CoAg in R-3m, rhombohedral, pressure: 4 GPa by GGA-PBEsol → relative volume variation -2.394 %
Fe7Co5PtNi in P4mm, tetragonal, pressure: 20 GPa by r²SCAN → relative volume variation -8.009 %
C3H12GaN in R3m, at 4 GPa by HSE06+D3 → relative volume variation -19.63 %
ilmenite CdTiO3 in R-3, at 4 GPa by r²SCAN → relative volume variation -2.238 %
Mn2Fe3Co5 in P4/mmm, tetragonal, pressure: 12 GPa by GGA-PBEsol → relative volume variation -4.498 %
MgCdZn5O7 in R3m, rhombohedral, pressure: 7.5 GPa by r²SCAN → relative volume variation -4.776 %
C8H7Cl4N2O2 in P21/m, at 4.5 GPa by r2SCAN+D3(BJ) → relative volume variation -14.48 %
NaLiBa2Nb4O12 in I4/mmm, tetragonal, pressure: 3 GPa by r²SCAN → relative volume variation -1.987 %